ZrCu2Ga (P63/mmc, #194), in the ZrCu2Sn lattice / r2SCAN / mean distance to the closest neighbouring atom 2.651 Å / average nearest-neighbor distance at the 6-coordinate Ga site 2.596 Å
NiIn2 (Fm-3m, #225), in the PdIn2 lattice / r2SCAN / mean distance to the closest neighbouring atom 2.769 Å / average nearest-neighbor distance at the 8-coordinate Ni site 2.769 Å
Y2AlInBr8 (P-1, #2), in the Y2AlInI8 lattice / r2SCAN+rVV10 / mean distance to the closest neighbouring atom 2.872 Å / average nearest-neighbor distance at the 3-coordinate Br site 3.068 Å
InAuSb2 (P3m1, #156), in the InGaSb2 lattice / PBEsol / mean distance to the closest neighbouring atom 2.699 Å / average nearest-neighbor distance at the 4-coordinate Au site 2.672 Å
high-temperature hexagonal barium aluminum oxide, [1-100]–[0001] shear strain: +1.8% / r2SCAN / mean distance to the closest neighbouring atom 1.899 Å / shortest bond length from Ba to its first coordination sphere 2.812 Å / first-shell Ba bond distance (max.) 3.097 Å
Ti2NbB2 (P4/mbm, #127), in the Ti2VB2 lattice / r2SCAN / mean distance to the closest neighbouring atom 2.121 Å / average nearest-neighbor distance at the 12-coordinate Nb site 2.600 Å
D022 VNi3, under uniaxial strain of +1.6% in the [001] direction, other dimensions fixed / r2SCAN / mean distance to the closest neighbouring atom 2.468 Å / shortest bond length from Ni to its first coordination sphere 2.468 Å / first-shell Ni bond distance (max.) 2.515 Å
Mg3Au2Ag (P4/mmm, #123), in the Mg3Ir2Ag lattice / r2SCAN / mean distance to the closest neighbouring atom 2.726 Å / average nearest-neighbor distance at the 14-coordinate Au site 2.910 Å
ScTlGeBr6 (P312, #149), in the ScTlGeCl6 lattice / r2SCAN / mean distance to the closest neighbouring atom 2.684 Å / average nearest-neighbor distance at the 2-coordinate Br site 2.667 Å
FePt3B2 (Fmm2, #42), in the FeNi3B2 lattice / r2SCAN / mean distance to the closest neighbouring atom 2.112 Å / average nearest-neighbor distance at the 15-coordinate Pt site 2.465 Å
Bi2Sb4O8Se (P-1), on the lattice of Bi2Sb4O8S / HSE06 / mean distance to the closest neighbouring atom 2.035 Å / average nearest-neighbor distance at the 12-coordinate Se site 3.412 Å
Hf2NbAl (P4/mmm, #123), in the Hf2ZrAl lattice / r2SCAN / mean distance to the closest neighbouring atom 3.068 Å / average nearest-neighbor distance at the 12-coordinate Nb site 3.069 Å
MgCu2Ga (P4/mmm, #123), [100]–[001] shear strain: +2.4% / r2SCAN / mean distance to the closest neighbouring atom 2.610 Å / shortest bond length from Ga to its first coordination sphere 2.610 Å / first-shell Ga bond distance (max.) 2.879 Å
GaAlAsSb (P3m1, #156), (0001) plane strained biaxially by -3.6%, remaining dimensions unchanged / r2SCAN / mean distance to the closest neighbouring atom 2.460 Å / shortest bond length from Sb to its first coordination sphere 2.539 Å / first-shell Sb bond distance (max.) 2.642 Å
Zr2VCr (R-3m, #166), in the Zr2VMo lattice / PBEsol / mean distance to the closest neighbouring atom 2.840 Å / average nearest-neighbor distance at the 8-coordinate Cr site 2.862 Å
Cu3Sb (I4/mmm), on the lattice of Ni3Sb / r2SCAN / mean distance to the closest neighbouring atom 2.595 Å / average nearest-neighbor distance at the 12-coordinate Cu site 2.610 Å
Ca2SnSe3 (P-3m1), on the lattice of Ca2SnS3 / r2SCAN / mean distance to the closest neighbouring atom 2.871 Å / average nearest-neighbor distance at the 6-coordinate Se site 2.882 Å
mercuric silicofluoride (R-3, #148), in the HgGeF6 lattice / PBEsol / mean distance to the closest neighbouring atom 1.784 Å / average nearest-neighbor distance at the 6-coordinate Si site 1.707 Å
MgScPt (Cmcm, #63), (001) plane strained biaxially by -4.5%, remaining dimensions unchanged / r2SCAN / mean distance to the closest neighbouring atom 2.664 Å / shortest bond length from Pt to its first coordination sphere 2.656 Å / first-shell Pt bond distance (max.) 2.899 Å
TiZr2Si2 (P4/mbm, #127), in the TiTa2Si2 lattice / r2SCAN / mean distance to the closest neighbouring atom 2.482 Å / average nearest-neighbor distance at the 6-coordinate Zr site 2.633 Å
Tl2SnZn2Te4 (C2/m, #12), in the Cs2SnZn2Te4 lattice / HSE06 / mean distance to the closest neighbouring atom 2.904 Å / average nearest-neighbor distance at the 14-coordinate Tl site 4.073 Å
Ag3NbO4 (Imm2), on the lattice of In3NbO4 / PBEsol / mean distance to the closest neighbouring atom 2.019 Å / average distance from the Ag site to its first coordination shell 2.382 Å
WCu (P4/mmm), on the lattice of WIr / r2SCAN / mean distance to the closest neighbouring atom 2.757 Å / average nearest-neighbor distance at the 12-coordinate Cu site 2.761 Å
LaAuAl (Imm2), on the lattice of LaZnAl / r2SCAN / mean distance to the closest neighbouring atom 2.813 Å / average nearest-neighbor distance at the 4-coordinate Au site 2.782 Å